Compound & Space group & System & Functional & Remark & Density of states within about 0.4 eV of the Fermi energy [states/eV per atom] \\
\hline
Ca$_{3}$Pt$_{6}$B$_{2}$Si & C2/m, No. 12 & - & N12 & - & 0.346 \\
V4W5 & I4/mmm & - & r2SCAN meta-GGA & - & 0.774 \\
La$_{5}$Sn$_{3}$Cl & P6$_{3}$/mcm, No. 193 & - & HSE06 hybrid DFT & doubtful: the average over energy may be far from the value at the Fermi level itself, and can even change the other way & 0.625 \\
SrMg$_{6}$Ag$_{2}$ & P4/mmm, No. 123 & Y at the Sr position (Y$_{\mathrm{Sr}}$), 1 of 4 replaced & LAK & - & 0.407 \\